formula, system, method, remark, result
bare Mo(110), "MoO2Cl2 adsorbed on a full inhibitor layer of benzaldehyde (bound by benzaldehyde → C7H5O* + ½ H2; 2.0 per nm²), less one molecule per cell,, 1.54 nm² cell", optB88-vdW//r2SCAN+rVV10, not checked against measurements, molecular adsorption energy (negative if bound) -4.43 eV
aqueous [BiCl2(H2O)6]⁺, "dodecahedral, singlet", B3LYP-D4/C-PCM with no outer waters, -, distance from the most positive H to its bonded O atom 0.972 Å; zero-point energy 381.4 kJ/mol; CN_Bi 8
additional F atom in a-W2N, "avg. over cells, lowest-energy site occupancy 1/2, equilibrium with F2 (ideal gas)", PBEsol on rescaled r2SCAN geometries, "not checked against measurements; the glass itself settled at a site, which makes this unsure; a most stable site has a host atom moved to another place, and a lower one may have been missed; a cell of the glass isn't fully settled; a learned potential made the glass", log₁₀(P_gas/1 bar) at T = 25 °C -85.7; log₁₀(P_gas/1 bar) at T = 100 °C -66.8; log₁₀(P_gas/1 bar) at T = 400 °C -33.4
F-43m InP containing 7.3×10²⁰ cm⁻³ of Ge_In defects (3.7% of In sites), "periodic impurities in the neutral charge state, lattice vectors from r2SCAN+rVV10 before doping", r2SCAN, not checked against measurements, mean stress-free linear lattice strain -0.102 %; linear lattice strain per unit dopant concentration -1.41 Å³; theoretical bandgap shift caused solely by the dopants' lattice strain 0.018 eV
"H2S(ads) on a-SiO2, OH site density 4.1 /nm²", "molecular adsorption, coverage 0.69 nm⁻²", r2SCAN+rVV10, "this method missed its lab check; one small patch, and a learned potential made the glass; the surface is metastable, as it has a lower form", adsorption energy E_ads (negative = exothermic) -0.50 eV
"aqueous conversion of [Hf(H3SiO4)(OH)(H2O)5]²⁺ (capped trigonal prismatic, singlet, ligand bound by 1 O, protonated at O ×3) to [Hf(H3SiO4)(OH)(H2O)6]²⁺ (dodecahedral, singlet, ligand bound by 1 O, protonated at O ×3)", "balanced by liquid water; ligand, in any protonation state: silicate", ωB97M-V/SMD//B3LYP-D4 with 12 explicit outer waters and a learned potential's vibrations, not checked against measurements; unsure by about 10 kJ/mol, standard Gibbs free energy change at 25 °C 15.0 kJ/mol
Sr + Pt system (two neutral atoms in free space), "unrestricted formalism, lowest electronic state obtained", scalar-relativistic r2SCAN, -, ⟨S**2⟩ at r = 0.8 Å 0.01; ⟨S**2⟩ at r = 0.9 Å 0.00; ⟨S**2⟩ at r = 1 Å 0.00; ⟨S**2⟩ at r = 1.1 Å 0.00; ⟨S**2⟩ at r = 1.2 Å 0.00; ⟨S**2⟩ at r = 1.3 Å 0.00
Sc in place of Al paired with O in place of N at the 180° domain wall on (10-10) in wurtzite AlN, "the zigzag inversion boundary IDB*, charge +1, defect at (0.333, 0.667, 0) and (-0.333, 0.333, 0) of the non-polar parent's cell, one defect per 185 Å² of wall, wall moving held flat", PBEsol on r2SCAN+rVV10 geometries, "not checked against measurements; the path didn't fully converge; uncorrected for its images' field, which can attract the wall", "overall barrier to wall passage through the defect, lower-barrier direction 5.820 eV; overall activation energy for the domain wall to cross the defect, harder direction 5.828 eV"
Ni(111) with adsorbed cyclo-CH2CH2CH2CH2CH2CH, -, rev-vdW-DF2, this method missed its lab check, "formation energy (reference species: CH4(g), H2(g)) 4.00 eV"
reaction Al(N(CH3)2)3* → Al(N(CH3)2)2* + N(CH3)2* on Al-terminated Al3Ta(110), -, rev-vdW-DF2, -, "aluminum-nitrogen distance in the activated complex (bond being broken) 2.97 Å; absolute value of the transition-state imaginary frequency, frozen slab 117 cm⁻¹; zero-point energy correction to the forward activation energy -0.02 eV"
gas-phase reaction InMe2Et → InMeEt + Me, -, PBE0-D3(BJ), not checked against measurements, "BDE at 298 K 254.5 kJ/mol; reaction entropy ΔS_r (298 K, 1 bar) 144 J/(mol K)"
N on O's site in amorphous In-Ga-Zn oxide (In:Ga:Zn = 2:3:1), "at an O site originally bonded to Ga at 1.95 Å, Ga at 2.12 Å, In at 2.13 Å, In at 2.30 Å", HISS, "a learned potential made the glass; not checked against measurements, and a related check on crystals missed; a single hole may be bound too weakly; one site in one model", U_eff 0.02 eV